r²SCAN run on Ca3Zn9Ga2 (Immm, orthorhombic) finished: shortest Zn–Zn distance = 2.56 angstrom, nearest-neighbour Zn–Ga distance = 2.58 angstrom, nearest-neighbour Ca–Zn distance = 3.05 angstrom
r²SCAN run on MoRhPt6 (C2/m, monoclinic) finished: interband contribution to ε2 at 3 eV = 19, interband contribution to ε2 at 5 eV = 5.5
r²SCAN run on CaZnGa (Pnma) finished: density of states at the Fermi level = 0.45 per eV per atom
r²SCAN run on Y2CrPt4Ge3 (P-4m2, tetragonal) finished: nearest-neighbour Pt–Ge distance = 2.39 angstrom, nearest-neighbour Cr–Pt distance = 2.54 angstrom, nearest-neighbour Y–Ge distance = 3.18 angstrom
r²SCAN run on Ca4InO5 (I4/m) finished: mean atoms-in-molecules (AIM) basin volume for Ca = 11.6 Å³, mean atoms-in-molecules (AIM) basin volume for In = 17.5 Å³, mean atoms-in-molecules (AIM) basin volume for O = 15.3 Å³
r²SCAN run on TiMo3Fe8 (P3m1, trigonal) finished: shear modulus μ = 104 GPa, modulus of elasticity = 262 GPa, Poisson's ratio ν = 0.26, crystal density = 8.26 g/cm³, bulk modulus = 182 GPa, elastic anisotropy index Aᵁ = 0.05
r²SCAN run on Y5Cu2Ga (I4/mcm, tetragonal) finished: Y 4d electron count per atom (filled states) = 2.1, band center ε_4d − EF of occupied Y states = -1.46 eV, Cu 3d electron count per atom (filled states) = 9.7, band center ε_3d − EF of occupied Cu states = -3.36 eV, Ga 4s electron count per atom (filled states) = 1.2, band center ε_4s − EF of occupied Ga states = -6.09 eV
r²SCAN shifted to the HSE06 gap with spin–orbit coupling run on Bi2B8O15 (bismuth octaborate) (P21, monoclinic) finished: refractive index at 589 nm for light polarized along b = 1.72, n (λ = 589 nm, E at 27° to a) = 1.73, n at 589 nm along the indicatrix axis 12° from the crystallographic c axis = 1.82